Simulation summary

Task: estimate the DFT (PBEsol) result for monoclinic Al$_{12}$CoNi$_2$ (space group #12) (remark: doubtful: the cell and its end members may not have kept one structure).
Answer: E$_{mix}$ (ref. Al$_4$Co and Al$_4$Ni, both Cmmm) 43.62 meV atom⁻¹